Computed values

Crystal	Space group	Case	Theory	Remark	Result
AuAl	P2_1/m	randomly distributed Al vacancies, Al-site fraction 12%, overall site fraction 6.0/100	DFT-PBEsol	the perfect host distorts too; a cell changed shape, which a film might not allow	typical Al–Al NN distance 2.89 angstrom; typical shortest Al–Au distance for each Al atom 2.55 angstrom; typical Au–Au NN distance 2.90 angstrom
ruthenium monoaluminide (RuAl)	Pm-3m	random substitution of aluminum by ruthenium, Al-site fraction 24%, overall site fraction 11.8/100	DFT-PBEsol	-	typical Al–Al NN distance 2.91 angstrom; typical shortest Al–Ru distance for each Al atom 2.54 angstrom; typical Ru–Ru NN distance 2.57 angstrom
amorphous Sc80Al20	-	melt-quenched	DFT-PBEsol	a learned potential made the glass	characteristic distance from Al to its nearest Al neighbour 2.82 angstrom; typical d(Al–nearest Sc) 2.83 angstrom; characteristic distance from Sc to its nearest Sc neighbour 2.99 angstrom
structurally amorphous TiAl	-	prepared by the melt-quenching technique	DFT-PBEsol	a learned potential made the glass	characteristic distance from Al to its nearest Al neighbour 2.63 angstrom; typical d(Al–nearest Ti) 2.66 angstrom; characteristic distance from Ti to its nearest Ti neighbour 2.71 angstrom
Ti3Al	P63/mmc	antisite disorder, long-range order parameter 0.00, where 1 is ordered and 0 random	DFT-PBEsol	-	typical Al–Al NN distance 2.80 angstrom; typical shortest Al–Ti distance for each Al atom 2.78 angstrom; typical Ti–Ti NN distance 2.78 angstrom
amorphous CoAl	-	melt-quenched, begun with parallel moments	DFT-PBEsol	a learned potential made the glass	characteristic distance from Al to its nearest Al neighbour 2.61 angstrom; typical d(Al–nearest Co) 2.36 angstrom; characteristic distance from Co to its nearest Co neighbour 2.41 angstrom
YAl	Cmcm	site-exchange disorder, long-range order parameter S = 0.00, with 1 fully ordered and 0 fully disordered	DFT-PBEsol	even the perfect host changes shape in PBEsol, so it may not keep this structure; the lattice partly rebuilt itself on relaxing; a cell changed shape, which a film might not allow	typical Al–Al NN distance 2.66 angstrom; typical shortest Al–Y distance for each Al atom 2.99 angstrom; typical Y–Y NN distance 3.34 angstrom
Mo3Al	Pm-3n	site-exchange disorder, long-range order parameter S = 0.00, with 1 fully ordered and 0 fully disordered	DFT-PBEsol	-	typical Al–Al NN distance 2.73 angstrom; typical shortest Al–Mo distance for each Al atom 2.54 angstrom; typical Mo–Mo NN distance 2.44 angstrom